Simulation summary

With B3LYP-D4/C-PCM with 12 explicit outer waters, we obtain for the aqueous species Ru(C5H5N)(H2O)5³⁺ (octahedral, doublet, ligand bound by 1 ring N; ligand, in any protonation state: pyridine) a mean coordination bond length ⟨Ru–N(ring)⟩ of 2.052 Å, a mean bond length ⟨Ru–Ow⟩ of 2.060 Å, a count of donated hydrogen bonds to outer-sphere water of 10 and a number of solute–outer water hydrogen bonds with the solute as acceptor of 0.00.

With B3LYP-D4/C-PCM with 12 explicit outer waters, we obtain for [Ru(C3H4N2)(H2O)5]²⁺(aq) (octahedral, singlet, ligand bound by 1 ring N, protonated at ring N; ligand, in any protonation state: imidazole) a mean coordination bond length ⟨Ru–N(ring)⟩ of 2.036 Å, a mean bond length ⟨Ru–Ow⟩ of 2.165 Å, a count of donated hydrogen bonds to outer-sphere water of 11 and a number of solute–outer water hydrogen bonds with the solute as acceptor of 3.